Computed values

| Formula | Space group | Case | Method | Remark | Result |
|---|---|---|---|---|---|
| Sn5CdO6 | P4mm | - | DFT (LDA) | - | formation energy -1.26 eV atom⁻¹ |
| TaP | P-6m2 | - | vdW-DF-C09 | - | electronic DOS in a window of about ±0.2 eV centered on the Fermi energy 0.153 states/eV per atom |
| PdMoTe4 | P-3m1 | - | LDA (VWN) | - | electronic DOS in a window of about ±0.2 eV centered on the Fermi energy 0.641 states/eV per atom |
| Rb2Ni2V4O13 | C2/m | - | PBE+U | - | magnetic moment 0.19 μB per atom |
| CaLa2Cu2O6 | I4/mmm | - | SevenNet-0 (machine-learned potential) | - | frequency of the lowest Γ-point optical mode (negative values denote imaginary frequencies) 29.30 cm-1 |
| InCr3O4Cl4 | - | freestanding sheet, +0.75% in-plane biaxial strain | DFT-PBEsol | - | CBM effective mass 0.84 m_0 |
| ordered Mg0.25Zn0.75O | Pmm2 | +1.5% isotropic strain within the (001) plane | SCAN | - | strain energy per atom 2.104 meV per atom; average in-plane normal stress (+ tensile, − compressive) 1.742 GPa |
| K3MoF6 | Fm-3m | at 5 GPa | HSE06@PBE | - | magnetic moment 0.30 μB per atom |
| Au2CdInSn | P-6m2 | - | PBE+D3(BJ) | - | atomic volume 22.9 Å^3/atom |
| SnCu3Hf4O12 | Im-3 | - | DFT-PBEsol | - | largest local magnetic moment (spin contribution) 0.578 Bohr magnetons |
| ordered Al0.5Ga0.5P | F-43m | - | revPBE | doubtful: it includes the strain energy of another functional's geometry | energy relative to the P-4m2 ordering -0.654 meV per atom |
| TaVC2 | P-6 | - | DFT-PBEsol | - | electronic DOS in a window of about ±0.4 eV centered on the Fermi energy 0.490 states/eV per atom |
| Pb2HfNbO6 | P4/mmm | - | r²SCAN+rVV10 | - | atomic volume 13.6 Å^3/atom |
| orthorhombic SrNbO3 | - | under +3.6% shear between [010] and [100] | DFT-PBE | - | mean nearest-neighbour (NN) spacing 2.163 Å; smallest first-neighbour distance of strontium 2.669 Å; d_max from Sr to its first coordination shell 3.167 Å |
| WMo6C7 | P-6m2 | external pressure of 4 GPa | DFT-PBEsol | - | lattice parameter a 2.879 Å; cell parameter along the c axis 19.61 Å; density 9.952 g/cm3; mean nearest-neighbour (NN) spacing 2.173 Å; smallest first-neighbour distance of carbon 2.172 Å; d_max from C to its first coordination shell 2.179 Å |
| rutile-type SiO2 | - | - | DFT-PBEsol | - | relative energy E_rel (reference: P41212 structure) 68.51 meV per atom |
| MgLaScO4 | I4mm | external pressure of 8 GPa | GW (G₀W₀@PBE) | - | theoretical VBM–CBM gap 4.21 eV |
| LuAl3O6 | R3 | +2.25% isotropic strain within the (11-20) plane | PBE+D3 | - | hole conductivity effective mass (directional harmonic mean) 2.374 m_0 |
| In2Te3 | - | freestanding sheet | DFT-PBEsol | - | electronic DOS in a window of about ±0.2 eV centered on the Fermi energy 0.402 states/eV per atom |
| Cs3ZnCl5 | I4/mcm | under uniaxial strain of +1.5% in the [100] direction | DFT-PBEsol | doubtful | hole conductivity effective mass (directional harmonic mean) 2.173 m_0 |
| CsSn4As3 | P4/mmm | - | DFT-PBE | - | frequency of the lowest Γ-point optical mode (negative values denote imaginary frequencies) 25.11 cm-1 |
| FePt2Pd | Pmmm | - | EAM (force field) | - | bulk modulus B0 255 GPa |
| ordered Zr0.5Ti0.5SSe | - | freestanding sheet | DFT-PBE | - | conduction band minimum below the vacuum level 5.46 eV |
| MnFe2Al | I4/mmm | - | DFT-PBE | - | largest local magnetic moment (spin contribution) 2.094 Bohr magnetons |